## YScIn2N4 [P4mm]
DFT (PBEsol) results
remark: doubtful
mean electronic relative permittivity: 10.33
long-wavelength refractive index (mean over directions): 3.214

## BeBiO3 [R3]
DFT (PBEsol) results
remark: doubtful
mean electronic relative permittivity: 7.428
long-wavelength refractive index (mean over directions): 2.725

## Cs2ThBr3Cl2I [Fmm2]
DFT (PBEsol) results
mean electronic relative permittivity: 3.208
long-wavelength refractive index (mean over directions): 1.791

## BePb3S2Te2 [R3m]
DFT (PBEsol) results
remark: doubtful
mean electronic relative permittivity: 11.12
long-wavelength refractive index (mean over directions): 3.334